r²SCAN-D4/SMD//B3LYP-D4 with no outer waters and a literature proton hydration energy gives the dissociation of [Ru(C$_{2}$H$_{7}$NO)$_{2}$(H$_{2}$O)$_{2}$]³⁺ into [Ru(C$_{2}$H$_{6}$NO)(C$_{2}$H$_{7}$NO)(H$_{2}$O)$_{2}$]²⁺ and H⁺ in water (ligand, in any protonation state: ethanolamine) (remark: the same calculation in ωB97M-V/SMD missed its lab check; the method's mean absolute error on like measurements is 4.0 log units) a pK_a at 25 °C of -6.9.
DLPNO-CCSD(T)/CBS//B3LYP-D4 plus ωB97M-V/SMD solvation with no outer waters and a literature proton hydration energy predicts that the aqueous-phase deprotonation step [Au(C$_{3}$H$_{3}$O$_{4}$)(H$_{2}$O)] → [Au(C$_{3}$H$_{3}$O$_{4}$)(OH)]⁻ + H⁺ (ligand, in any protonation state: malonate) (remark: the same calculation in ωB97M-V/SMD missed its lab check; the method's mean absolute error on like measurements is 4.4 log units) has a pK_a at 25 °C of 5.0.